DFT results

* TiN (100), bare, reaction Mo(NtBu)2(NMe2)2 → Mo(NtBu)2(NMe2)* + NMe2* (Mo(NtBu)2(NMe2)2 = bis(tert-butylimido)bis(dimethylamido)molybdenum), at a gas pressure of 10 Pa, in a 1.78 nm² simulation cell: transition-state theory on optB88-vdW//r2SCAN+rVV10 (remark: r2SCAN+rVV10 missed its lab check on sticking probabilities) Arrhenius activation energy of the reaction from the adsorbed state at 250 °C 1.27 eV, decadic logarithm of the rate coefficient in s⁻¹ for reaction out of the adsorbed state at 250 °C 1.3, log10(k_−1/s⁻¹) for the reverse step at 250 °C 0.7, log10(forward TOF / s⁻¹) at 250 °C, without the back reaction 1.3